{"formula": "HfP2O6F2", "sg": "P-3m1", "case": "sheet, 3 layers", "xc": "r²SCAN+D3(BJ)", "VBM depth below vacuum [eV]": 8.3}
{"formula": "Cr3WZr2", "sg": "R-3m, No. 166", "xc": "PBEsol+DMFT", "maximum dynamically screened moment of a d shell in the paramagnetic state [μ_B]": 0.211, "max. instantaneous d moment [μ_B]": 2.071, "quasiparticle mass enhancement": 1.221}
{"formula": "Sb2SeTe2", "case": "Te_Se^0 in a sheet, 20-atom supercell", "xc": "DFT (LDA)", "remark": "doubtful", "VBM depth below vacuum [eV]": 5.4}
{"formula": "tetragonal GaAgS2", "measured": "a = 5.742, c = 10.26 Å (single crystal), density 4.702 g/cm³ (298 K)", "xc": "DFT (r2SCAN)", "a [Å]": 5.749, "length of lattice vector c [Å]": 10.40, "crystal density [g/cm3]": 4.670, "mean NN distance [Å]": 2.353, "mean Ga–neighbor distance (4 nearest neighbors) [Å]": 2.287}
{"formula": "Ta5Si3", "sg": "Fmmm, No. 69", "xc": "rVV10", "electronic DOS in a window of about ±0.4 eV centered on the Fermi energy [states/eV per atom]": 0.372}
{"formula": "GaZn2Hf2 (110) surface", "sg": "Cmmm, No. 65", "case": "8.0 Å thick", "xc": "optB88-vdW", "remark": "doubtful: it includes the strain energy of another functional's geometry", "surface energy γ [J/m²]": 2.0}
{"formula": "Ga2In4B2As7N", "sg": "Cm, No. 8", "case": "pair in the far arrangement", "xc": "PET-MAD-S 1.6 (machine-learned potential)", "pair binding energy (negative = bound) [eV]": -0.039}
{"formula": "AgKRbP", "sg": "P2_1/m, No. 11", "case": "Li_i^0, 32-atom supercell", "xc": "hybrid DFT (HSE06)", "calculated maximum bandgap in the neighbourhood of the Fermi energy [eV]": 1.706, "calculated E_gap (HOMO-LUMO) [eV]": 0.000}
{"formula": "CuC4N2H4Cl2", "case": "sheet", "xc": "WC", "largest local spin magnetic moment μ_spin [μ_B]": 0.527}
{"formula": "CuNi2Zr (100) surface", "sg": "I4/mmm, No. 139", "case": "5.7 Å thick", "xc": "hybrid DFT (HSE06)", "calculated energy band gap [eV]": 0.0}
{"formula": "HgSn3Pb2Te6", "sg": "P-1, No. 2", "case": "Sn_Te^0 (next to 2 Hg, 1 Pb and 3 Sn), 36-atom cell, chemical potentials of the pure elements", "xc": "MS-PBEl", "remark": "doubtful: it includes the strain energy of another functional's geometry", "formation energy E_f [eV]": 0.7}
{"formula": "HgMgSe2 (010) surface", "sg": "Cm, No. 8", "case": "10.7 Å thick", "xc": "HSE03", "calculated energy band gap [eV]": 2.0}